Computed values

Pt3Ga7 (No. 229) by r²SCAN with the coupling to phonons -> linear specific heat coefficient at the r2SCAN level 6.79 mJ/(mol K²)